- elemental silicon (Si), C-C pair (C_i–C_i), charge -1, spin 1/2, about Cs symmetry, nucleus: Si with 4 Si at 2.31 to 2.36 Å, 3.35 Å from the atom with the most spin, mean of 2 alike: hybrid DFT (HSE06) spin density integrated over the atom's Voronoi cell 0.034 electrons, s contribution to the site's PAW-sphere spin magnetisation 0.006 electrons, spin-up minus spin-down p occupation in the atom's PAW sphere 0.013 electrons
- 4H-carborundum, carbon–silicon divacancy (V_C–V_Si), 4H polytype, charge +1, spin 3/2, on the hexagonal site of C and the hexagonal site of Si, about C3v symmetry, nucleus: Si with 4 C at 1.84 to 1.90 Å, 1.84 Å from the atom with the most spin, mean of 6 alike: hybrid DFT (HSE06) (remark: a state with opposed spins is lower; not HSE06's ground state) spin density integrated over the atom's Voronoi cell 0.012 electrons, s contribution to the site's PAW-sphere spin magnetisation -0.004 electrons, spin-up minus spin-down p occupation in the atom's PAW sphere -0.008 electrons, atomic d spin population ρd (PAW sphere) 0.012 electrons
- monoclinic hafnium(IV) oxide, interstitial Ti, charge +1, spin 1/2, about Ci symmetry, nucleus: Hf with 7 O at 2.05 to 2.24 Å, 2.96 Å from the atom with the most spin, mean of 2 alike: PBEsol on HSE06 geometries spin density integrated over the atom's Voronoi cell 0.057 electrons
- low quartz (silicon(IV) oxide), interstitial B, charge +2, spin 1/2, about C1 symmetry, nucleus: Si with 4 O at 1.58 to 1.77 Å, 2.86 Å from the atom with the most spin: PBEsol on HSE06 geometries (remark: this charge is never the stable one) spin density integrated over the atom's Voronoi cell 0.017 electrons